Crystal & Symmetry & Case & Functional & Remark & ⁹¹Zr quadrupole coupling constant CQ [MHz] & Voronoi atomic spin population ρ [electrons] \\
\hline
monoclinic ZrO2 & P21/c & Ge on Zr's site next to Mg on Zr's site, charge -1, spin 1/2, about C1 symmetry, nucleus: Zr with 7 O at 2.04 to 2.29 Å, 6.69 Å from the atom with the most spin & PBEsol on HSE06 geometries & this charge is never the stable one & -24.0 & 0.001 \\